First-principles data

third transition state in the aqueous cleavage of the Ge-H bond of GeH(GeH3)2-H (a cluster model of germanium) by water (helped by ethylenediamine), 3 further explicit waters, etchant at 1 mol/L, associative path; at this point: H transfer
functional: B3LYP-D4/C-PCM
length of the Ge–H bond to the leaving group: 5.681 angstrom
unsigned wavenumber of the imaginary mode: 1174 cm-1

second intermediate in the aqueous cleavage of the Ge-H bond of GeH(SiH3)F-H (a cluster model of SiGe) by OH⁻, 3 further explicit waters, etchant at 1 mol/L, associative path; at this point: with the bond broken and a new group on the center
functional: B3LYP-D4/C-PCM
length of the Ge–H bond to the leaving group: 3.388 angstrom
Ge–O distance to the incoming group: 1.784 angstrom
angle subtended at the central atom by the added group and the leaving group: 43 degrees

gaseous GeH2I⁻, singlet, anion of: iodogermyl radical
functional: ωB97X-D3(BJ)
central atom–ligand distance d(Ge–H): 1.600 angstrom
interatomic distance d(Ge-I): 2.702 angstrom
angle subtended at Ge by two H atoms: 92 degrees
H–Ge–I valence angle: 93 degrees

the second transition state in the aqueous cleavage of the Ge-H bond of Ge(GeH3)2(SiH3)-H (a cluster model of SiGe) by OH⁻, 3 further explicit waters, etchant at 1 mol/L, direct path with no adduct; at this point: H transfer
functional: B3LYP-D4/C-PCM
length of the Ge–H bond to the leaving group: 3.352 angstrom
unsigned wavenumber of the imaginary mode: 1277 cm-1

gaseous GeHFCl, name: chlorofluorogermyl radical
functional: ωB97X-D3(BJ)
interatomic distance d(Ge-H): 1.553 angstrom
interatomic distance d(Ge-F): 1.740 angstrom
interatomic distance d(Ge-Cl): 2.141 angstrom
Cl–Ge–F valence angle: 105 degrees
Cl–Ge–H valence angle: 109 degrees
F–Ge–H valence angle: 106 degrees